First-principles data

| Compound | Symmetry | Case | Method | Remark | Charge-state transition level (-1/+1) referenced to the VBM [eV] | Charge-state transition level (-1/+1) under the CBM [eV] |
|---|---|---|---|---|---|---|
| Al₄Sb₃As | P4̄3m, no. 215 | vacancy on the antimony sublattice | r²SCAN+rVV10 with HSE06 band edges | further charges may be stable | 0.55 | 0.87 |